First-principles data

- WO(C2H4)F3 adsorbed on W(110): rev-vdW-DF2 d_C–C of the adsorbed species 1.52 angstrom, d(C–H) in the adsorbate 1.15 angstrom, longest intra-adsorbate W-F bond length 2.18 angstrom, d(W–O) in the adsorbate 1.84 angstrom
- gaseous InCpCl, name: chloro(cyclopentadienyl)indium: ωB97M-V//ωB97X-D3(BJ) (remark: not checked against measurements) adiabatic electron affinity (AEA) for forming the rearranged anion 3.08 eV
- dissociation of adsorbed RhF2 into adsorbed RhF and F on the Al/Rh-terminated RhAl(110) surface: rev-vdW-DF2 (remark: this method puts whole depositions too far uphill) Δ_rE for separately adsorbed species 0.16 eV
- the reaction Ti(NH3)I4* → Ti(NH2)(HI)I3* on N/Ti-terminated TiN(100): harmonic transition-state theory on r²SCAN+rVV10//rev-vdW-DF2 (remark: the same calculation in rev-vdW-DF2 missed its lab check on barriers; further bonds break past the saddle) log10(k_1/s⁻¹), forward step, T = 200 °C -10.9, log10(k_1/s⁻¹), forward step, T = 300 °C -6.6, log10(k_1/s⁻¹), forward step, T = 400 °C -3.6
- hydroxylated (-111) surface of monoclinic ZrO2, with 4.5 bridging OH groups per nm², reaction O-H* + HfCp(OMe)3 → O-Hf(OMe)3* + CpH (HfCp(OMe)3 = (cyclopentadienyl)trimethoxohafnium), in-plane cell area 1.33 nm², pressure of the gas 10 Pa: transition-state theory on optB88-vdW//r²SCAN+rVV10 (remark: r2SCAN+rVV10 missed its lab check on sticking probabilities; includes a rearrangement of the surface) Arrhenius activation energy for reaction from the adsorbed state (250 °C) 0.59 eV, log10 of the forward rate constant from the adsorbed state (s⁻¹) at 250 °C 8.6
- uncovered (111) face of iridium, C atom (bonded to H, N and C, and to Ir of the surface; one of 2 alike) of intact adsorbed pyridine, 0.98 nm⁻² coverage: PBEsol ΔSCF on r²SCAN+rVV10 geometries (remark: its lab check passed, but had no case like this) C 1s core-level binding energy (CLBE, Fermi-level reference, aligned to one measured peak) 284.94 eV
- amorphous HfO2 surface with an F coverage of 6.7 nm⁻², etch step *HfF4 + HF(g) → *HfF4-F + H (on 1 O) (HF splitting its H-F bond), site with one Hf atom initially bonded to three O (1.96, 2.03, 2.03 Å) and four F (2.16, 2.18, 2.25, 2.43 Å), 1.19 nm² surface cell: ωB97M-V//r²SCAN+rVV10 (remark: not checked against measurements; one patch of a glass that a learned potential made; one site of one small amorphous model; the surface is metastable, as it has a lower form) E_ads before reaction (negative = bound) -1.03 eV
- InGaZnO4 (amorphous, quench rate = 3 K/ps), O atom (bonded to 1 In, 1 Ga and 1 Zn; to 2 In, 1 Ga and 1 Zn without the defect; 3.58 Å from the defect) at interstitial H (charge -1; as a hydroxyl; nearest metals Ga at 2.4 Å, In at 2.6 Å, Ga at 2.7 Å, Ga at 2.9 Å and Zn at 3.1 Å): LAK on r²SCAN geometries (remark: such values missed their lab check; a learned potential made the glass; metals trap two of the electrons, and in HSE06 such forms are almost never as stable as charge +1) ¹⁷O quadrupole coupling constant (C_Q) 4.82 MHz